Computed values

- Mg-doped wurtzite ZnO with Mg on 66.7% of cation sites, uniform switching path through layered-hexagonal, (0001) film, ε_biax = +2%, one quasirandom Mg32Zn16O48 cell: DFT (PBEsol) (remark: not checked against measurements) barrier height for polarization switching 37.7 meV per formula unit, total energy change on polarization reversal with the dopant configuration frozen -0.3 meV per formula unit
- o-HfO2 (Pca2₁, polar), (101)-oriented layer strained biaxially by +2%, whole-crystal polarization flip where former spacer layers turn polar and former polar layers turn into spacers: DFT (PBEsol) (remark: not checked against measurements; another path to the same state is lower) barrier height for polarization switching 74.5 meV per formula unit